Calculated properties

* InAl$_{2}$GaN$_{3}$Sb (P1): SevenNet-l3i5 (machine-learned potential) G$_{VRH}$ 24.93 GPa, modulus of elasticity (Hill average) 65.97 GPa, isotropic Poisson ratio (VRH) 0.323, longitudinal wave speed c$_{L}$ in a polycrystal 4.317 km/s, transverse acoustic velocity v$_{T}$ in polycrystalline form 2.207 km/s, θ$_{D}$ from the mean sound velocity 290.2 K
* Tl$_{2}$InGaSe$_{4}$ (I$\bar{4}$2m): GGA-PBEsol G$_{VRH}$ 15.15 GPa, modulus of elasticity (Hill average) 39.23 GPa, elastic modulus C$_{11}$ 48.19 GPa, elastic modulus C$_{12}$ 19.65 GPa, elastic modulus C$_{13}$ 18.72 GPa
* Al$_{6}$P$_{5}$As (P3m1): MACE-MPA-0 (machine-learned potential) G$_{VRH}$ 42.71 GPa, modulus of elasticity (Hill average) 111.3 GPa, elastic modulus C$_{11}$ 162.2 GPa, elastic modulus C$_{12}$ 65.61 GPa, elastic modulus C$_{13}$ 54.70 GPa, elastic modulus C$_{33}$ 174.8 GPa
* B2 CoFe (Pm-3m): MACE-MPA-0 (machine-learned potential) G$_{VRH}$ 111.8 GPa, modulus of elasticity (Hill average) 285.3 GPa, elastic modulus C$_{11}$ 312.1 GPa, elastic modulus C$_{12}$ 162.6 GPa, elastic modulus C$_{44}$ 146.3 GPa, isotropic Poisson ratio (VRH) 0.276
* TaNb$_{3}$Sb$_{4}$ (Pmm2): PET-OMAD-S (machine-learned potential) G$_{VRH}$ 63.49 GPa, modulus of elasticity (Hill average) 164.9 GPa, isotropic Poisson ratio (VRH) 0.298, longitudinal wave speed c$_{L}$ in a polycrystal 4.829 km/s, transverse acoustic velocity v$_{T}$ in polycrystalline form 2.589 km/s, θ$_{D}$ from the mean sound velocity 313.3 K
* CeYCo$_{6}$B$_{4}$ (P6/mmm): PET-OMat-S (machine-learned potential) G$_{VRH}$ 113.4 GPa, modulus of elasticity (Hill average) 286.2 GPa, elastic modulus C$_{11}$ 363.6 GPa, elastic modulus C$_{12}$ 85.40 GPa, elastic modulus C$_{13}$ 153.2 GPa, elastic modulus C$_{33}$ 289.8 GPa
* marcasite-type RuAs$_{2}$: r2SCAN meta-GGA G$_{VRH}$ 118.6 GPa, modulus of elasticity (Hill average) 286.0 GPa, isotropic Poisson ratio (VRH) 0.206, longitudinal wave speed c$_{L}$ in a polycrystal 6.237 km/s, transverse acoustic velocity v$_{T}$ in polycrystalline form 3.796 km/s
* AgMgBO$_{3}$ (P6$_{3}$/mmc): MACE-MPA-0 (machine-learned potential) G$_{VRH}$ 33.04 GPa, modulus of elasticity (Hill average) 90.44 GPa, isotropic Poisson ratio (VRH) 0.369